Simulation summary

amorphous In-Ga-O with In:Ga = 1:1, O atom (bonded to 3 Ga; 3.93 Å from the defect) at an O vacancy (charge +2; the missing O was bonded to 1 In and 2 Ga; nearest metals Ga at 2.1 Å, In at 2.3 Å, Ga at 2.4 Å, Ga at 3.0 Å and In at 3.5 Å); LAK on r2SCAN geometries (remark: such values missed their lab check; a learned potential made the glass); ¹⁷O C_Q: 5.23 MHz
amorphous In-Zn-O with In:Zn = 5:1, O atom (bonded to 2 In and 2 Zn; 3.02 Å from the defect) at interstitial H (charge +1; as a hydroxyl; nearest metals Zn at 2.5 Å, Zn at 2.5 Å, In at 2.7 Å, In at 2.7 Å and In at 2.8 Å); r2SCAN meta-GGA (remark: such values missed their lab check; a learned potential made the glass; the sign means little, as η is near 1); ¹⁷O C_Q: -1.90 MHz; electric field gradient asymmetry parameter: 0.94
amorphous In-Zn oxide (In:Zn = 1:2), O atom (bonded to 2 In and 2 Zn; 3.44 Å from the defect) at an O vacancy (charge 0; the missing O was bonded to 4 Zn; nearest metals Zn at 1.4 Å, Zn at 1.6 Å, Zn at 1.7 Å, Zn at 2.3 Å and Zn at 3.1 Å); HSE06 on r2SCAN geometries (remark: such values missed their lab check; a learned potential made the glass); ¹⁷O C_Q: 1.85 MHz
amorphous In-Ga-Zn oxide (In:Ga:Zn = 5:1:6), O atom (bonded to 1 In, 1 Ga and 1 Zn; 2.78 Å from the defect) at an O vacancy holding one H (charge -1; as H on metal; the missing O was bonded to 1 In, 1 Ga and 2 Zn; nearest metals Ga at 1.5 Å, Zn at 1.9 Å, In at 2.0 Å, Zn at 2.7 Å and Zn at 2.8 Å); LAK on r2SCAN geometries (remark: such values missed their lab check; a learned potential made the glass; it may ionize in a larger cell; metals trap two of the electrons, and in HSE06 such forms are almost never as stable as charge +1); ¹⁷O C_Q: 3.67 MHz
amorphous Ga-Zn-O with Ga:Zn = 1:2, O atom (bonded to 2 Ga and 1 Zn; 3.36 Å from the defect) at an O vacancy (charge 0; the missing O was bonded to 1 Ga and 3 Zn; nearest metals Ga at 1.4 Å, Zn at 2.0 Å, Zn at 2.4 Å, Zn at 2.5 Å and Ga at 3.4 Å); LAK on r2SCAN geometries (remark: such values missed their lab check; a learned potential made the glass; includes a lasting rearrangement of the glass); ¹⁷O C_Q: 4.20 MHz
amorphous Ga-Zn-O with Ga:Zn = 2:1, O atom (bonded to 3 Ga; 2.97 Å from the defect) at an O vacancy holding two H (charge 0; as two H on metals; the missing O was bonded to 2 Ga and 2 Zn; nearest metals Ga at 2.2 Å, Ga at 2.4 Å, Zn at 2.5 Å, Zn at 2.6 Å and Ga at 3.6 Å); r2SCAN meta-GGA (remark: such values missed their lab check; a learned potential made the glass; the sign means little, as η is near 1); ¹⁷O C_Q: 4.71 MHz; electric field gradient asymmetry parameter: 0.93
amorphous Ga-Zn-O with Ga:Zn = 5:1, O atom (neighbours Ga at 1.81 Å (which has 5 O), Ga at 1.83 Å (5 O), Zn at 1.99 Å (4 O); 3.27 Å from the defect) at an O vacancy holding one H (charge -1; as H on metal; the missing O was bonded to 2 Ga and 2 Zn; nearest metals Zn at 1.6 Å, Ga at 1.8 Å, Ga at 2.1 Å, Zn at 2.2 Å and Ga at 3.2 Å); r2SCAN meta-GGA (remark: such values missed their lab check; a learned potential made the glass; metals trap two of the electrons); ¹⁷O C_Q: 4.67 MHz; electric field gradient asymmetry parameter: 0.52
a-In–Ga–Zn–O with cation ratio In:Ga:Zn = 1:4:1, O atom (of a hydroxyl; neighbours Ga at 1.97 Å (which has 4 O), Ga at 1.97 Å (5 O); H at 0.983 Å; 0.98 Å from the defect) at interstitial H (charge +1; as a hydroxyl; nearest metals Ga at 2.4 Å, Ga at 2.4 Å, Ga at 2.7 Å, In at 3.1 Å and Ga at 3.1 Å); HSE06 on r2SCAN geometries (remark: such values missed their lab check; a learned potential made the glass); ¹⁷O C_Q: 7.74 MHz; electric field gradient asymmetry parameter: 0.27
amorphous In-Ga-Zn oxide (In:Ga:Zn = 4:1:1), O atom (bonded to 2 In, 1 Ga and 1 Zn; 2.79 Å from the defect) at interstitial H (charge -1; as H on metal; nearest metals In at 1.8 Å, Zn at 2.0 Å, In at 2.6 Å, Ga at 3.0 Å and Ga at 3.2 Å); HSE06 on r2SCAN geometries (remark: such values missed their lab check; a learned potential made the glass; usually not the lowest form at this charge); ¹⁷O C_Q: -1.79 MHz
a-In–Ga–Zn–O with cation ratio In:Ga:Zn = 10:1:1, O atom (bonded to 3 In and 1 Ga at 1.86 to 2.41 Å), defect-free, melt-quenched sample 5; r2SCAN meta-GGA (remark: such values missed their lab check; a learned potential made the glass); ¹⁷O C_Q: 3.78 MHz; electric field gradient asymmetry parameter: 0.80
a-In–Ga–Zn–O with cation ratio In:Ga:Zn = 1:1:4, O atom (bonded to 1 Ga and 2 Zn at 1.82 to 1.96 Å), defect-free, melt-quenched sample 6; HSE06 on r2SCAN geometries (remark: such values missed their lab check; a learned potential made the glass); ¹⁷O C_Q: 4.60 MHz
amorphous Ga-Zn-O with Ga:Zn = 1:5, O atom (bonded to 1 Ga and 2 Zn; 2.62 Å from the defect) at an O vacancy holding one H (charge +1; as H on metal; the missing O was bonded to 1 Ga and 3 Zn; nearest metals Zn at 1.9 Å, Ga at 2.0 Å, Zn at 2.0 Å, Zn at 2.4 Å and Zn at 3.1 Å); r2SCAN meta-GGA (remark: such values missed their lab check; a learned potential made the glass); ¹⁷O C_Q: 5.20 MHz; electric field gradient asymmetry parameter: 0.31
amorphous In-Ga-O with In:Ga = 1:5, O atom (bonded to 1 In and 2 Ga; 3.04 Å from the defect) at interstitial H (charge -1; as H on metal; nearest metals Ga at 1.6 Å, Ga at 2.1 Å, In at 2.9 Å, Ga at 3.0 Å and Ga at 3.0 Å); LAK on r2SCAN geometries (remark: such values missed their lab check; a learned potential made the glass; usually not the lowest form at this charge); ¹⁷O C_Q: 5.65 MHz
amorphous In-Ga oxide (In:Ga = 1:2), O atom (bonded to 1 In and 3 Ga; 3.91 Å from the defect) at interstitial H (charge -1; as H on metal; nearest metals In at 1.8 Å, Ga at 1.9 Å, Ga at 2.6 Å, In at 2.7 Å and Ga at 3.2 Å); r2SCAN meta-GGA (remark: such values missed their lab check; a learned potential made the glass; usually not the lowest form at this charge); ¹⁷O C_Q: 1.43 MHz; electric field gradient asymmetry parameter: 0.46
amorphous In-Ga-Zn oxide (In:Ga:Zn = 1:3:2), O atom (bonded to 2 In and 2 Ga; 3.40 Å from the defect) at interstitial H (charge +1; as a hydroxyl; nearest metals Zn at 2.5 Å, Zn at 2.5 Å, In at 2.6 Å, In at 2.7 Å and In at 2.8 Å); r2SCAN meta-GGA (remark: such values missed their lab check; a learned potential made the glass); ¹⁷O C_Q: -2.85 MHz; electric field gradient asymmetry parameter: 0.59
a-In–Ga–Zn–O with cation ratio In:Ga:Zn = 2:1:2, O atom (of a hydroxyl; neighbours Zn at 2.06 Å (which has 4 O), In at 2.17 Å (6 O), In at 2.36 Å (4 O); H at 0.993 Å; 0.99 Å from the defect) at interstitial H (charge -1; as a hydroxyl; nearest metals In at 2.6 Å, Zn at 2.6 Å, Zn at 2.6 Å, In at 2.7 Å and In at 2.8 Å); LAK on r2SCAN geometries (remark: such values missed their lab check; a learned potential made the glass; it may ionize in a larger cell; metals trap two of the electrons, and in HSE06 such forms are almost never as stable as charge +1); ¹⁷O C_Q: -4.94 MHz; electric field gradient asymmetry parameter: 0.58
amorphous InGaZnO₄, O atom (bonded to 1 In and 2 Ga; 3.61 Å from the defect) at an O vacancy (charge +2; the missing O was bonded to 1 In and 2 Zn; nearest metals Zn at 2.0 Å, In at 2.2 Å, Zn at 2.4 Å, Ga at 2.7 Å and Ga at 2.7 Å); HSE06 on r2SCAN geometries (remark: such values missed their lab check; a learned potential made the glass); ¹⁷O C_Q: 4.75 MHz
a-In–Ga–Zn–O with cation ratio In:Ga:Zn = 3:2:1, O atom (bonded to 1 In and 2 Ga; 3.47 Å from the defect) at an O vacancy (charge +2; the missing O was bonded to 1 In and 2 Ga; nearest metals In at 2.2 Å, Ga at 2.4 Å, Ga at 3.2 Å, In at 3.7 Å and Ga at 3.8 Å); LAK on r2SCAN geometries (remark: such values missed their lab check; a learned potential made the glass); ¹⁷O C_Q: 4.87 MHz
a-In–Ga–Zn–O with cation ratio In:Ga:Zn = 2:1:3, O atom (bonded to 4 In; 2.80 Å from the defect) at an O vacancy holding two H (charge +2; as one H on metal and a hydroxyl; the missing O was bonded to 2 In and 2 Zn; nearest metals In at 2.1 Å, In at 2.2 Å, Zn at 2.6 Å, Zn at 3.1 Å and Zn at 3.2 Å); LAK on r2SCAN geometries (remark: such values missed their lab check; a learned potential made the glass); ¹⁷O C_Q: 2.19 MHz
amorphous In-Ga-O with In:Ga = 3:1, O atom (bonded to 3 In and 1 Ga; 3.74 Å from the defect) at interstitial H (charge -1; as a hydroxyl; nearest metals In at 2.6 Å, In at 2.6 Å, In at 3.0 Å, In at 3.0 Å and Ga at 3.2 Å); HSE06 on r2SCAN geometries (remark: such values missed their lab check; a learned potential made the glass; it may ionize in a larger cell; metals trap two of the electrons, and in HSE06 such forms are almost never as stable as charge +1; includes a lasting rearrangement of the glass); ¹⁷O C_Q: -2.88 MHz
amorphous In-Zn-O with In:Zn = 1:1, O atom (bonded to 2 In and 2 Zn; 2.91 Å from the defect) at an O vacancy (charge 0; the missing O was bonded to 2 In and 2 Zn; nearest metals Zn at 1.7 Å, In at 1.8 Å, In at 2.1 Å, Zn at 2.3 Å and Zn at 3.0 Å); r2SCAN meta-GGA (remark: such values missed their lab check; a learned potential made the glass); ¹⁷O C_Q: 3.47 MHz; electric field gradient asymmetry parameter: 0.84
amorphous In-Ga-O with In:Ga = 2:1, O atom (bonded to 2 In and 1 Ga at 1.87 to 2.11 Å), defect-free, melt-quenched sample 6; r2SCAN meta-GGA (remark: such values missed their lab check; a learned potential made the glass); ¹⁷O C_Q: 4.55 MHz; electric field gradient asymmetry parameter: 0.68
amorphous Ga₂O₃, O atom (bonded to 3 Ga; 3.91 Å from the defect) at interstitial H (charge +1; as a hydroxyl; nearest metals Ga at 2.3 Å, Ga at 2.3 Å, Ga at 2.5 Å, Ga at 2.5 Å and Ga at 3.1 Å); HSE06 on r2SCAN geometries (remark: such values missed their lab check; a learned potential made the glass); ¹⁷O C_Q: 4.42 MHz
amorphous In-Zn-O with In:Zn = 1:5, O atom (bonded to 2 In and 2 Zn; 2.93 Å from the defect) at an O vacancy (charge 0; the missing O was bonded to 2 In and 2 Zn; nearest metals In at 1.7 Å, Zn at 1.9 Å, Zn at 2.1 Å, In at 2.9 Å and Zn at 3.2 Å); HSE06 on r2SCAN geometries (remark: such values missed their lab check; a learned potential made the glass; it may ionize in a larger cell); ¹⁷O C_Q: -2.71 MHz
a-In–Ga–Zn–O with cation ratio In:Ga:Zn = 2:3:1, O atom (bonded to 2 Ga and 1 Zn; 1.67 Å from the defect) at interstitial H (charge +1; as a hydroxyl; nearest metals Ga at 2.5 Å, Ga at 2.6 Å, Ga at 2.6 Å, Zn at 2.7 Å and In at 2.8 Å); r2SCAN meta-GGA (remark: such values missed their lab check; a learned potential made the glass; the sign means little, as η is near 1); ¹⁷O C_Q: -4.45 MHz; electric field gradient asymmetry parameter: 0.97
amorphous Ga-Zn oxide (Ga:Zn = 1:1), O atom (bonded to 3 Ga; 3.62 Å from the defect) at an O vacancy (charge +2; the missing O was bonded to 3 Ga; nearest metals Ga at 1.8 Å, Ga at 1.8 Å, Ga at 2.3 Å, Zn at 3.3 Å and Zn at 3.4 Å); r2SCAN meta-GGA (remark: such values missed their lab check; a learned potential made the glass; includes a lasting rearrangement of the glass); ¹⁷O C_Q: 5.86 MHz; electric field gradient asymmetry parameter: 0.32
amorphous In-Zn-O with In:Zn = 1:3, O atom (bonded to 1 In and 2 Zn; 2.71 Å from the defect) at an O vacancy (charge +2; the missing O was bonded to 2 In and 2 Zn; nearest metals In at 2.4 Å, In at 2.5 Å, Zn at 2.5 Å, Zn at 2.9 Å and Zn at 2.9 Å); HSE06 on r2SCAN geometries (remark: such values missed their lab check; a learned potential made the glass); ¹⁷O C_Q: 5.29 MHz
a-In–Ga–Zn–O with cation ratio In:Ga:Zn = 1:2:1, O atom (bonded to 1 In, 1 Ga and 2 Zn at 1.88 to 2.48 Å), defect-free, melt-quenched sample 6; HSE06 on r2SCAN geometries (remark: such values missed their lab check; a learned potential made the glass; the sign means little, as η is near 1); ¹⁷O C_Q: 1.94 MHz
a-In–Ga–Zn–O with cation ratio In:Ga:Zn = 2:1:1, O atom (bonded to 3 In and 1 Zn; 3.29 Å from the defect) at interstitial H (charge +1; as a hydroxyl; nearest metals Zn at 2.5 Å, In at 2.5 Å, Ga at 2.7 Å, In at 2.7 Å and In at 2.9 Å); HSE06 on r2SCAN geometries (remark: such values missed their lab check; a learned potential made the glass; includes a lasting rearrangement of the glass); ¹⁷O C_Q: 1.75 MHz